DFT results

* interstitial H atom in the vicinity of the a-Al2O3/a-In3GaZn2O8 interface, depth of 3.2 Å in amorphous Al2O3 from interface 1, 1 O neighbor(s) in charge state +1, 2 Al and 1 Zn neighbor(s) in charge state -1: TASK (remark: one site in one model; one charge is only metastable; the same calculation in HSE06 missed its lab check) transition level above valence band of amorphous In3GaZn2O8 (+1/0) 4.86 eV
* reaction H2* → 2 H* on Si-terminated ZrSi2(021) (axes c < a < b): optB88-vdW//rev-vdW-DF2 (remark: not checked against measurements) reaction energy (each species adsorbed separately) -0.96 eV
* reaction 10 Al(CH3)2Cl(g) + TiF4(g) + 7/2 H2(g) → TiAl(s) + 4 Al(CH3)2F(g) + 5 Al(CH3)Cl2(g) + 7 CH4(g): ωB97M-V with measured sublimation enthalpies and rev-vdW-DF2's formation energy of the solid (remark: this method missed its lab check) reaction enthalpy at 298 K -4.79 eV
* wurtzite AlN (P63mc), O on N's site next to Y on Al's site, in its lowest form at each charge: DFT-HSE06 (remark: not checked against measurements) transition level above valence band (+1/-1) 5.01 eV, pressure coefficient of the transition level's height above the valence band (+1/-1) 22 meV/GPa, pressure coefficient of the transition level's depth below the conduction band (+1/-1) 22 meV/GPa
* amorphous In-Ga-Zn oxide (In:Ga:Zn = 2:1:3), 90 O atoms, defect-free, quenched sample 2: r²SCAN with semicore states (remark: such values missed their lab check; a learned potential made the glass) mean size of the quadrupole coupling C_Q of ¹⁷O (over all) 3.17 MHz, mean size of the quadrupole coupling C_Q of ¹⁷O (over the 27 bonded to 3 metals) 4.28 MHz, mean size of the quadrupole coupling C_Q of ¹⁷O (over the 63 bonded to 4 metals) 2.70 MHz
* clean TiN(100), reaction RuO4 → RuO3* + O* at a full inhibitor layer of butylamine (bound by BuNH2 → C4H10N* + ½ H2; 5.6 per nm²), lateral cell area: 1.78 nm²: optB88-vdW//r²SCAN+rVV10 (remark: not checked against measurements; an unconfirmed saddle; other bonds change too; the inhibitors move aside, over an unknown barrier) transition-state energy (relative to the separated reactants) -4.72 eV, shift of the transition-state energy by the inhibitor (inhibited less uninhibited surface, each at its best site) 1.35 eV
* clean copper (111) surface, H2O adsorbed on a full inhibitor layer of acetylacetone (enol) (bound by Hacac → C5H7O2* + ½ H2; 2.7 per nm²), lateral cell area: 1.48 nm²: transition-state theory on r²SCAN+rVV10 (remark: this method missed its lab check on layers' densities and losses; includes a rearrangement of the surface) Arrhenius activation energy of molecular desorption (250 °C) 0.67 eV, log10 of the prefactor of molecular desorption in s⁻¹ (250 °C) 17.0, log10 of the rate constant of molecular desorption in s⁻¹ (150 °C) 8.9, log10 of the rate constant of molecular desorption in s⁻¹ (250 °C) 10.5, log10 of the rate constant of molecular desorption in s⁻¹ (350 °C) 11.5, log10 of the rate constant of molecular desorption in s⁻¹ (450 °C) 12.3
* gaseous Hf(NMe2)4⁺, doublet, cation of: tetrakis(dimethylamido)hafnium (TDMAH): ωB97X-D3(BJ) shortest Hf-N distance (center to ligand) 2.007 Å, longest Hf-N distance (center to ligand) 2.259 Å, smallest N-Hf-N angle 102 degrees, largest N-Hf-N angle 115 degrees
* gas-phase reaction SiCl3(NEt2) → SiCl3(NHEt) + C2H4: PBE0-D3(BJ) magnitude of the transition state's imaginary frequency 2086 cm-1, C-H distance in the transition state (breaking bond) 1.401 Å, N-C distance in the transition state (breaking bond) 2.004 Å, N-H distance in the transition state (forming bond) 1.348 Å
* zinc-blende-type Al0.67Sc0.33N alloyed with Hf, with cation-site fractions of 6.25% Hf and 2.08% compensating vacancies, zero stress, one Al28Sc16Hf3N48 special quasirandom structure (SQS): r²SCAN+rVV10 volume per cation site 23.94 Å³
* gas-phase ion-pair formation e⁻ + Si(CH2tBu)(OMe)3 → Si(OMe)3⁻ + CH2tBu⁺ (rearranged) + e⁻: PBE0-D3(BJ)//ωB97X-D3(BJ) (remark: not checked against measurements) thermochemical threshold energy at 0 K 8.96 eV
* a single Co adatom on Si(100)-(2×1), with one H on each dimer atom, including any reaction with the surface: DFT-PBEsol (remark: the same calculation in r2SCAN+rVV10 missed its lab check; it reacts with the surface, and a lower structure may well be missing) binding energy against the free atom (positive if bound) 4.93 eV
* a free-standing (001) film of 6 cation layers cut from polar orthorhombic (Pca21) HfO2, polar axis c, 1×2 cell, with 2 × (OH⁻ added on the positive face and H⁺ added on the negative face), doped with 1 Zr for Hf per 52 Å² cell, dopants in the outermost cation layer at the polarization's negative face: r²SCAN on r²SCAN+rVV10 geometries (remark: not checked against measurements; sensitive to the arrangement of H) change on doping in the vacuum-level step (polarization's positive face minus polarization's negative face) 0.02 eV
* amorphous phase of In-Ga-Zn-O with 2:1:1 cation stoichiometry, In atom (bonded to 5 O; 3.67 Å from the defect) at an O vacancy holding two H (charge +2; as one H on metal and a hydroxyl; the missing O was bonded to 2 In and 2 Zn; nearest metals Zn at 1.9 Å, In at 2.2 Å, In at 2.2 Å, Zn at 2.6 Å and Zn at 3.5 Å): HSE06 on r²SCAN geometries (remark: such values missed their lab check, which had only other elements; a learned potential made the glass) quadrupole coupling C_Q of ¹¹⁵In 192 MHz
* amorphous HfSiO4, reaction Hf-O + HCl → Hf-Cl + H-O of one molecule with one Hf-O bond, at one 1.95 Å bond picked for a low product, with the attacked Hf bonded to 6 O, and the leaving O to 2 Hf at an angle of 107° to the bond: PBE0-D3(BJ) on r²SCAN+rVV10 geometries (remark: a learned potential made the glass; the molecule splits at another bond first; the attacked bond doesn't fully break) calculated gap of the cell at Γ (in the product) 6.48 eV
* the reaction H2O* → OH* + H* on Al-terminated θ-CuAl2(001): rev-vdW-DF2 (remark: this method missed its lab check) activation barrier from the adsorbed reactant 0.31 eV, energy of the transition state relative to the gas-phase reactant -0.28 eV
* melt-quenched amorphous InGaZnO4 (quench rate 3 K/ps), O atom (bonded to 1 In, 1 Ga and 2 Zn at 1.94 to 2.18 Å), non-defective cell, melt-quench realization 4: r²SCAN with semicore states (remark: such values missed their lab check; a learned potential made the glass) quadrupole coupling C_Q of ¹⁷O 3.33 MHz
* α-quartz SiO2 (P3221), complex formed by B on the Si site and P on the Si site, charge 0, C1 symmetry, local vibrational mode: the 5th highest of 6, in a phonon gap: DFT-r2SCAN share of the mode's kinetic energy (on an O 1.38 Å from the defect's B) 0.25, share of the mode's kinetic energy (on a nearby Si, the highest in share of 3 such) 0.24, share of the mode's kinetic energy (on the defect's B) 0.20, share of the mode's kinetic energy (on an O 1.37 Å from the defect's B, the higher in share of 2 such) 0.08, share of the mode's kinetic energy (on a nearby Si, the 2nd highest in share of 3 such) 0.08, share of the mode's kinetic energy (on an O 1.37 Å from the defect's B, the lower in share of 2 such) 0.06
* hexagonal La2O3 (P-3m1), complex formed by F on the O site and a missing O atom, in the lowest-energy configuration along its migration path: DFT-HSE06 (remark: the pair may not be bound; a rival form or path lies close; not checked against measurements) lowest principal value of the elastic dipole (positive if it expands the crystal) (charge +3, Fermi level at the valence band top) 6.0 eV, middle principal value of the elastic dipole (positive if it expands the crystal) (charge +3, Fermi level at the valence band top) 6.0 eV, highest principal value of the elastic dipole (positive if it expands the crystal) (charge +3, Fermi level at the valence band top) 6.5 eV
* Ti adatom on Ag(111): DFT-PBEsol (remark: the same calculation in r2SCAN+rVV10 missed its lab check on barriers) hopping diffusion barrier in the easiest direction 0.027 eV
* SiO2-covered Si(001) strained by 1.5% in biaxial compression, Si dangling bond (backed by three Si, a model of the Pb1 centre) (charge 0; spin moment 1 μB; 1.0 Å into the Si from the interface; nearest its centre are Si at 0.0 Å, Si at 2.3 Å and Si at 2.3 Å) in a stack: PBEsol on HSE06 geometries (remark: atoms' shifts narrowly missed their lab check; one small model of the interface) initial-state Si 2p binding-energy shift caused by the defect (one atom 0.0 Å from the defect's centre) 0.25 eV, initial-state Si 2p binding-energy shift caused by the defect (mean over 3 atoms 2.3 Å from the defect's centre) 0.05 eV, initial-state O 1s binding-energy shift caused by the defect (one atom 3.2 Å from the defect's centre, the lower in value of 2 sorts there) -0.04 eV, initial-state O 1s binding-energy shift caused by the defect (one atom 3.2 Å from the defect's centre, the higher in value of 2 sorts there) 0.08 eV, initial-state O 1s binding-energy shift caused by the defect (one atom 3.3 Å from the defect's centre) 0.00 eV, initial-state O 1s binding-energy shift caused by the defect (mean over 2 atoms 3.4 Å from the defect's centre) 0.03 eV
* substitutional Cl on the O site in amorphous In-Zn-O (In:Zn = 1:2), charge +1, as a chloride ion, with Cl bonded to Zn at 2.32 Å, In at 2.47 Å, In at 2.90 Å: DFT-r2SCAN (remark: a learned potential made the glass) highest harmonic wavenumber of the defect's atoms, with the host held 252 cm-1, Bader charge of that Cl -0.62 e
* EtSH adsorbed on bare β-Si3N4(0001), not dissociated, surface concentration 0.67E14 cm-2: rev-vdW-DF2//r²SCAN+rVV10 (remark: not checked against measurements; the surface is metastable, as it has a lower form; at best metastable, as a reacted form is lower in r2SCAN+rVV10) adsorption energy (negative if bound) -1.82 eV
* Hf–O bond cleavage in Hf(OH)3-OHf(OH)3 (HfO2 cluster model) by two HF molecules in aqueous solution, etchant conc. 1 M, its parts pre-associated, 3 added explicit waters, alternate to the lowest path located, metal takes up the entering group first: ωB97M-V/SMD//B3LYP-D4 (remark: this method missed its lab check; the metal has fewer neighbors than in many solids, so may react far more easily than its film; the metal may hold too few waters; ωB97M-V's barriers on metals are below measured ones; forms with a further bridge, which can be much lower, were left out) Gibbs energy barrier at 25 °C (largest rise from the reactants or any minimum reached first) 65.1 kJ/mol
* Nb1 P1 (I41md), free-standing 1.09 nm thick (112) film, 10-atomic-layer slab, asymmetrically terminated, topmost layer Nb: RPBE on rescaled r²SCAN geometries (remark: not checked against measurements) excess energy over the bulk crystal (0 K) 0.347 eV/atom, excess energy per nominal surface area (0 K) 1.87 J/m²
* one tungsten atom incorporated on the silicon sublattice of CoSi2 at 3.8 Å below the Co/Si-terminated (110) face: rev-vdW-DF2 (remark: this method missed its lab check on pure metals) substitution energy (W taken from solid W, Si returned to solid Si) 1.02 eV
* H-transfer step from adsorbed (CH3)3CNH2 to the W(110) surface, (CH3)3CNH2* → CH3C(CH2)(CH3)NH2* + H*: rev-vdW-DF2 (remark: this method missed its lab check) activation barrier from the adsorbed reactant 0.59 eV, energy of the transition state relative to the gas-phase reactant -0.83 eV
* S on the Al site at the coincidence interface between RuAl(110) and Ta-terminated TaN(0001) in the WC structure, 1.51 nm² of interface per solute atom, surface cell ratio 6:10, relative rotation 24.7°, residual TaN strain 1.6% / -0.5%: RPBE (remark: not checked against measurements; an idealized interface, with no sites tried inside the TaN) segregation energy from a substitutional site in bulk RuAl (negative if bound) (most stable site) -1.11 eV
* gaseous Pd(triaz)2, triaz: 1,3-diisopropyltriazenido: ωB97M-V//PBE0-D3(BJ) ground-state spin multiplicity 1
* twin boundary on the (31-42) plane of hcp Re: PBEsol + spin-orbit coupling + Landauer transport (remark: the same calculation in r2SCAN missed its lab check) specific resistance 1.86 fΩ m², mean electron reflection probability 64.2 %, Landauer conductance per area 0.3443 ×10¹⁵ S/m²
* H⁺ fragment ion production via e⁻ + CoHF2 → CoF2 + H⁺ + 2e⁻ in the gas phase: ωB97M-V//ωB97X-D3(BJ) (remark: not checked against measurements) thermochemical threshold energy at 0 K 14.64 eV
* Rh (Fm-3m), free-standing 0.66 nm thick (111) film, 3-atomic-layer slab, ordered F adsorption on the top side at a coverage of 8 × 10¹⁴ atoms/cm², conduction along [1-21] at 300 K: DFT-r2SCAN (remark: not checked against measurements) ballistic conductance per width 13.9 G₀/nm, ballistic conductance per cross-sectional area 1.63 ×10¹⁵ S/m², ratio to the bulk's ballistic conductance per area 0.707, ratio to the bulk's conductivity (at the same constant relaxation time) 0.501, ratio to the clean film's ballistic conductance (along the same crystal direction) 0.809